DFT results

Ga4InAs5 (No. 160) was studied in GFN1-xTB (tight binding), where its incompressibility equals 58 GPa.

sulphur (No. 152) was studied in PET-OMAD-S+D3(BJ) (machine-learned potential) (remark: doubtful: it relaxed to a cell whose proportions differ from the given one's by over 8%), where its incompressibility equals 28 GPa. In the lab, S (orthorhombic, Fddd) shows a bulk modulus of 7.7 GPa.

ZrTi4Nb3N8 (R3m) was studied in PET-OMAD-S (machine-learned potential), where its incompressibility equals 267 GPa.

TiNiLa2O6 (No. 123) was studied in CHGNet 0.3.0 (machine-learned potential), where its incompressibility equals 164 GPa.

Within GGA-PBE, rock-salt PbSe (Fm-3m) is found to have an incompressibility of 47 GPa. Experimentally, it has a bulk modulus of 47.7 GPa (cubic, from single-crystal elastic constants).

Within MACE-MPA-0 (machine-learned potential), NiFe2B3 (No. 63) is found to have an incompressibility of 235 GPa.

Mo3WN4 (No. 12) was studied in PET-OMAD-S (machine-learned potential), where its incompressibility equals 348 GPa.

Within r²SCAN, Hf3CrN4 (Pm-3m) (on the lattice of Hf3TiN4) is found to have an incompressibility of 274 GPa.

Within r2SCAN+rVV10, Ga3P2As (No. 156) (lattice fixed to that of In3P2As) is found to have an incompressibility of 21 GPa.

MnCo (Pm-3m) was studied in GGA-PBE, where its incompressibility equals 196 GPa.

Within PET-OMAD-S (machine-learned potential), BiAgAsI (No. 26) (remark: doubtful: it relaxed to a cell whose proportions differ from the given one's by over 8%) is found to have an incompressibility of 27 GPa.

bcc iron (starting from a body-centered cubic lattice) was studied in GGA-PBEsol, where its incompressibility equals 229 GPa. In experiments on Fe (Im-3m), the bulk modulus is 165 GPa.